Computed values

Crystal, Space group, System, Method, Result
As1 K2 Sb1 Zn2, P-6m2, -, PBE0, theoretical smallest direct gap 1.056 eV
Li2 Mg1 Si1 Te4, I-42m, under uniaxial strain of -1% in the [100] direction, r2SCAN0, theoretical smallest direct gap 3.104 eV
GeSc4STe6, P-3m1, -, DFT-HSE06, theoretical smallest direct gap 1.285 eV; hole mass (harmonic mean over directions) 0.375 m_e
stannite-type Cu2ZnGeTe4, -, under uniaxial strain of -0.75% in the [100] direction, DFT-HSE06, "theoretical smallest direct gap 0.567 eV; energy relative to the unstrained cell 0.247 meV/atom; uniaxial stress, positive in tension -0.343 GPa"